| compound | system | theory | remark | oxygen-17 quadrupolar coupling C_Q [MHz] | EFG tensor asymmetry |
|---|---|---|---|---|---|
| amorphous InGaZnO4 of low density (4.75 g/cm³) | O atom (neighbours Ga at 1.80 Å (which has 4 O), Zn at 1.90 Å (4 O), Zn at 2.01 Å (4 O); 1.72 Å from the defect) at an O vacancy (charge +2; the missing O was bonded to 1 In, 1 Ga and 1 Zn; nearest metals Zn at 1.7 Å, In at 2.3 Å, Ga at 2.3 Å, Ga at 3.3 Å and Zn at 3.5 Å) | r2SCAN | such values missed their lab check; a learned potential made the glass | 5.48 | 0.69 |